{"formula": "CoNbSi", "sg": "Pnma, no. 62", "xc": "DFT (r2SCAN)", "niobium electric field gradient (Vzz) [×10²¹ V/m²]": -5.31, "Nb-site field-gradient asymmetry parameter": 0.42, "modulus of the niobium nuclear quadrupole coupling e²Qq/h [MHz]": 41.1, "highest nuclear quadrupole resonance frequency of niobium [MHz]": 6.75, "cobalt electric field gradient (Vzz) [×10²¹ V/m²]": 2.31, "Co-site field-gradient asymmetry parameter": 0.07}
{"formula": "Np2ScCs3Se6", "sg": "C2/m, no. 12", "xc": "r2SCAN+rVV10", "saturation magnetisation μ_0M_s [T]": 0.24}
{"formula": "Na2AuNpO6", "sg": "C2/m", "xc": "DFT (r2SCAN)", "Au 5d PDOS per atom integrated over occupied states": 8.7, "mean energy of the filled gold 5d states measured from the valence band edge [eV]": -3.79, "Np 6d PDOS per atom integrated over occupied states": 1.8, "mean energy of the filled neptunium 6d states measured from the valence band edge [eV]": -3.81, "Np 5f PDOS per atom integrated over occupied states": 3.5, "mean energy of the filled neptunium 5f states measured from the valence band edge [eV]": -2.46}
{"formula": "GaCuCsF6", "sg": "Imma, no. 74", "xc": "r2SCAN+U", "Cs 5p PDOS per atom integrated over occupied states": 6.0, "mean energy of the filled cesium 5p states measured from the valence band edge [eV]": -5.78, "Cu 3d PDOS per atom integrated over occupied states": 9.1, "mean energy of the filled copper 3d states measured from the valence band edge [eV]": -2.82, "Ga 4s PDOS per atom integrated over occupied states": 0.4, "mean energy of the filled gallium 4s states measured from the valence band edge [eV]": -6.58}
{"formula": "Ni5Ba2Si4", "sg": "C2/m, no. 12", "xc": "DFT (r2SCAN)", "Im ε_inter at ħω = 0.5 eV": 60, "Im ε_inter at ħω = 0.75 eV": 33, "Im ε_inter at ħω = 1 eV": 25, "Im ε_inter at ħω = 1.25 eV": 18, "Im ε_inter at ħω = 1.5 eV": 15, "Im ε_inter at ħω = 2 eV": 12}
{"formula": "Pt2RhGa", "sg": "P4/mmm", "xc": "DFT (r2SCAN)", "average Bader charge of Pt [e]": -0.43, "average Bader charge of Rh [e]": -0.05, "average Bader charge of Ga [e]": 0.91}
{"formula": "La3Sb5O12", "sg": "I-43m, no. 217", "xc": "DFT (r2SCAN)", "Pugh's ductility index (B/G)": 1.51, "longitudinal acoustic velocity [km s⁻¹]": 4.34, "sound velocity vT (shear mode) [km s⁻¹]": 2.58, "Debye sound velocity vD [km s⁻¹]": 2.85, "θ_Debye [K]": 327, "glass limit of κ_lat [W/(m K)]": 0.78}
{"formula": "Ca3P", "sg": "Pnma", "xc": "r2SCAN+rVV10", "nearest-neighbour Ca–P distance [Å]": 2.90}
{"formula": "BiCu3", "sg": "P-3m1, no. 164", "xc": "r2SCAN+rVV10", "Im ε_inter at ħω = 0.5 eV": 69, "Im ε_inter at ħω = 0.75 eV": 35, "Im ε_inter at ħω = 1 eV": 32, "Im ε_inter at ħω = 1.25 eV": 29, "Im ε_inter at ħω = 1.5 eV": 29, "Im ε_inter at ħω = 2 eV": 11}
{"formula": "C9H9NO2", "sg": "P-1, no. 2", "xc": "r2SCAN+rVV10", "mean C Bader volume [Å3]": 9.0, "mean H Bader volume [Å3]": 6.0, "mean O Bader volume [Å3]": 16.5, "mean N Bader volume [Å3]": 14.2}
{"formula": "W2CeBaN6", "sg": "Amm2, no. 38", "xc": "DFT (r2SCAN)", "computed band gap [eV]": 0.2}
{"formula": "CuTi2O2(PO4)2", "sg": "P21/c", "observed": "density 3.729 g/cm³ (α, powder, calculated from X-ray cell, X-ray diffraction)", "xc": "DFT (r2SCAN)", "energy above the hull (EAH) [meV per atom]": 0.0, "cohesive energy of the solid [eV/atom]": 5.81, "calculated density [g cm⁻³]": 3.74}